{"formula": "Os15PdSi16", "sg": "R3", "xc": "DFT (r2SCAN)", "bulk modulus B [GPa]": 207}
{"formula": "Mg2SnO4", "sg": "Cmmm", "xc": "hybrid DFT (HSE06)", "calculated minimum vertical gap between the valence and conduction bands [eV]": 5.14}
{"formula": "AcTaO4", "sg": "P21/c", "xc": "DFT (r2SCAN)", "formation enthalpy [eV/atom]": -3.50}
{"formula": "WO3", "sg": "P21/c", "case": "temperature: 900, bands: hse06, carriers: electrons, doping: 19", "xc": "perturbation theory (r²SCAN+U)", "ion-clamped dielectric constant passed to AMSET": 5.3}
{"formula": "TiMoB4 (0 1 1)", "sg": "Immm", "xc": "DFT (r2SCAN)", "surface formation energy [J/m^2]": 2.07}
{"formula": "YSiS", "sg": "P4/nmm", "xc": "DFT (r2SCAN)", "intermediate principal plasma energy normalized to the largest": 1, "flat-surface absorptance averaged over the solar spectrum [%]": 50, "luminous transmittance in daylight (10 nm film) [%]": 61, "plasmonic quality factor −ε1/ε2 at 633 nm": 0.24, "633 nm reflectivity [%]": 52, "polarised reflectance contrast ΔR at 633 nm [points]": 35}
{"formula": "PbTh2O2", "sg": "I4/mmm", "xc": "DFT (r2SCAN)", "shear modulus μ [GPa]": 44, "modulus of elasticity in tension [GPa]": 116}
{"formula": "Si16C17", "sg": "P31m", "xc": "r²SCAN, of the electrons alone, at long wavelengths", "birefringence Δn": 0.036, "index of refraction (n)": 2.581}
{"formula": "Ru2ZrSn", "sg": "Fm-3m", "xc": "DFT (r2SCAN)", "formation enthalpy [eV/atom]": -0.66}
{"formula": "HfTiNb2O6N2", "sg": "P-1", "xc": "GLLB-SC", "calculated ΔEg (smallest vertical gap minus band gap, GLLB-SC) [eV]": 0.09}
{"formula": "Os2TiAl", "sg": "P4/mmm", "xc": "Meep, on r²SCAN", "wire-grid polarization extinction ratio (PER) at 365 nm [dB]": 48.7, "wire-grid pass-axis transmission (365 nm) [%]": 59}
{"formula": "TiF4", "sg": "I4/mmm", "case": "no spin", "xc": "r²SCAN+U+rVV10", "formation enthalpy [eV/atom]": -3.54, "expt.": "TiF4 (Pnma): formation enthalpy = -393.6 kcal/mol, or -3.414 eV/atom (298 K)"}
{"formula": "Ga4Sb3As", "sg": "P-43m", "xc": "r²SCAN+rVV10", "ρ_calc [g cm⁻³]": 5.55, "signed distance to the hull of all other phases (positive above) [meV atom⁻¹]": 24, "cohesive energy [eV/atom]": 3.19}
{"formula": "Mn5Fe3Si16", "sg": "Cm", "xc": "DFT (r2SCAN)", "cell volume per atom [Å³/atom]": 12.7}
{"formula": "Ba2SnSbO6", "sg": "I4/mmm", "xc": "r²SCAN+rVV10", "bulk modulus B [GPa]": 151}
{"formula": "Li5Ti8O16", "sg": "R-3m", "xc": "DFT (r2SCAN)", "minimum plasma energy over polarizations [eV]": 1.91, "intermediate principal plasma energy normalized to the largest": 1, "flat-surface absorptance averaged over the solar spectrum [%]": 71, "luminous transmittance in daylight (200 nm film) [%]": 77, "plasmonic quality factor −ε1/ε2 at 555 nm": 0.00, "555 nm reflectivity [%]": 4}